Formula; Symmetry; Case; Method; Result
Ge3H; -; freestanding sheet; MS2; E_vac − E_CBM 3.91 eV
ScAlN2; Pna2_1; (010) surface plane, 10.3 Å thick; r²SCAN+rVV10; ionization potential 4.78 eV